Calculated properties

Within PET-OMat-S (machine-learned potential), BN [P-6m2] (remark: doubtful: it includes the strain energy of another functional's geometry) is found to have a relative energy E_rel (reference: P63/mmc structure) of -9.17 meV per atom.

Within DFT (LDA), rock salt germanium carbide [Fm-3m] (remark: doubtful: it includes the strain energy of another functional's geometry) is found to have a relative energy E_rel (reference: P63/mmc structure) of 268.4 meV per atom.

hexagonal disodium disulfide [P63/mmc] (initial structure: NiAs type) was studied in PBE+D3(BJ) (remark: doubtful: it includes the strain energy of another functional's geometry), where its relative energy E_rel (reference: P63/mmc structure) equals 392.7 meV per atom.

Within GFN1-xTB (tight binding), rhombohedral graphite (C) [R-3m] is found to have a relative energy E_rel (reference: P63/mmc structure) of -0.01 meV per atom.

WC-type hafnium(III) nitride was studied in DFT (LDA) (remark: doubtful: it includes the strain energy of another functional's geometry), where its relative energy E_rel (reference: P63/mmc structure) equals 368.8 meV per atom.